Calculated properties

Calculations on the Ba3Nb2O8(01-15)/MoSe2(0001) heterojunction, lattice match 2 with r²SCAN+rVV10 with HSE06 band edges yield a valence offset (film less substrate) of -2.18 eV and a conduction offset (film less substrate) of 2.60 eV.
Calculations on F-43m NbRuSb(110) on F-43m AlSb(110) with r²SCAN+rVV10 with HSE06 band edges yield a valence offset (film less substrate) of 0.463 eV and a conduction offset (film less substrate) of -0.0975 eV.
Calculations on the GeSe(001)/NdGaO3(100) heterojunction with r²SCAN+rVV10 with HSE06 band edges (remark: 4f levels left out) yield a valence offset (film less substrate) of 2.77 eV and a conduction offset (film less substrate) of -1.57 eV.
Calculations on the K2SiF6(111)/GaSe(0001) [P63/mmc] heterojunction with r²SCAN+rVV10 with HSE06 band edges yield a valence offset (film less substrate) of -4.41 eV and a conduction offset (film less substrate) of 4.00 eV.
Calculations on the Ba3P4(110)/CdSnAs2(100) heterojunction with r²SCAN+rVV10 with HSE06 band edges yield a valence offset (film less substrate) of -0.168 eV and a conduction offset (film less substrate) of 0.712 eV.
Calculations on the cubic GaN(100)/Ba2PbO4(001) heterojunction with r²SCAN+rVV10 with HSE06 band edges yield a valence offset (film less substrate) of 1.40 eV and a conduction offset (film less substrate) of 1.99 eV.
With r²SCAN+rVV10 with HSE06 band edges, we obtain for the K3As(0001)/WSe2(0001) heterojunction a valence offset (film less substrate) of 0.854 eV and a conduction offset (film less substrate) of 0.167 eV.
Calculations on the CuInS2(110)/Si(100) heterojunction, lattice match 2 with r²SCAN+rVV10 with HSE06 band edges yield a valence offset (film less substrate) of -0.333 eV and a conduction offset (film less substrate) of -0.261 eV. Experimentally, the interface of Si with CuInS2 has a valence band offset of 0.08 eV (in size, core-level XPS).
With r²SCAN+rVV10 with HSE06 band edges, we obtain for the tetragonal GeO2(101)/SrCaSn(001) heterojunction a valence offset (film less substrate) of -3.54 eV and a conduction offset (film less substrate) of -0.408 eV.
With r²SCAN+rVV10 with HSE06 band edges, we obtain for the AlInAs2(100) [zincblende (110)]/cubic GeTe(100) heterojunction, lattice match 4 a valence offset (film less substrate) of -0.703 eV and a conduction offset (film less substrate) of 0.413 eV.
Calculations on the RbTbSe2(10-11)/CuGaSe2(110) heterojunction with r²SCAN+rVV10 with HSE06 band edges (remark: 4f levels left out) yield a valence offset (film less substrate) of -0.266 eV and a conduction offset (film less substrate) of 0.909 eV.
Calculations on the rhombohedral Al2O3(0001)/GeSb2Te4(0001) heterojunction with r²SCAN+rVV10 with HSE06 band edges yield a valence offset (film less substrate) of -2.97 eV and a conduction offset (film less substrate) of 5.00 eV.
Calculations on the tetragonal GeO2(100)/SrO2(001) heterojunction with r²SCAN+rVV10 with HSE06 band edges yield a valence offset (film less substrate) of -2.87 eV and a conduction offset (film less substrate) of -3.82 eV.
With r²SCAN+rVV10 with HSE06 band edges, we obtain for R-3m Ba3As2O8(0001) on P63mc GaN(11-20) a valence offset (film less substrate) of -2.02 eV and a conduction offset (film less substrate) of 1.05 eV.
With r²SCAN+rVV10 with HSE06 band edges, we obtain for the AgInSe2(101)/XeF2(101) heterojunction a valence offset (film less substrate) of 2.63 eV and a conduction offset (film less substrate) of -0.366 eV.
Calculations on the Ba3P4(110)/AlInAs2(100) [zincblende (110)] heterojunction with r²SCAN+rVV10 with HSE06 band edges yield a valence offset (film less substrate) of 0.436 eV and a conduction offset (film less substrate) of 0.109 eV.
With r²SCAN+rVV10 with HSE06 band edges, we obtain for the AgCl(110)/SnO2(100) heterojunction, lattice match 3 a valence offset (film less substrate) of 2.42 eV and a conduction offset (film less substrate) of 1.92 eV.
With r²SCAN+rVV10 with HSE06 band edges, we obtain for the Sr2NBr(10-14)/ZnSe(110) heterojunction a valence offset (film less substrate) of -0.697 eV and a conduction offset (film less substrate) of -0.160 eV.
With r²SCAN+rVV10 with HSE06 band edges, we obtain for the Cu2GeSe3(010)/GaAs(110) heterojunction a valence offset (film less substrate) of 0.245 eV and a conduction offset (film less substrate) of -0.577 eV.
Calculations on P42/nmc ZrO2(100) on P42/mnm NiF2(100) with r²SCAN+rVV10 with HSE06 band edges yield a valence offset (film less substrate) of 0.387 eV and a conduction offset (film less substrate) of 0.0908 eV.
With r²SCAN+rVV10 with HSE06 band edges, we obtain for the LiNbO2(0001)/Cu2O(111) heterojunction a valence offset (film less substrate) of 1.01 eV and a conduction offset (film less substrate) of 1.41 eV.
Calculations on Fm-3m Li2O(111) on P-3m1 Ge2Sb2Te5(0001) with r²SCAN+rVV10 with HSE06 band edges yield a valence offset (film less substrate) of -0.782 eV and a conduction offset (film less substrate) of 5.55 eV.
Calculations on the Mg2PN3(100)/LaGaO3(110) heterojunction with r²SCAN+rVV10 with HSE06 band edges yield a valence offset (film less substrate) of 2.81 eV and a conduction offset (film less substrate) of 2.45 eV.
With r²SCAN+rVV10 with HSE06 band edges, we obtain for the ScAl3N4(010) [wurtzite (11-20)]/ZrSiO4(110) heterojunction a valence offset (film less substrate) of 2.18 eV and a conduction offset (film less substrate) of 0.733 eV.